With LAK, we obtain for Cd4SSeTe2 [P3m1] (P3m1 order with 40% unlike pairs) (remark: doubtful: it includes the strain energy of another functional's geometry) an energy relative to the P3m1 order with 20% unlike pairs of 2.862 meV/atom.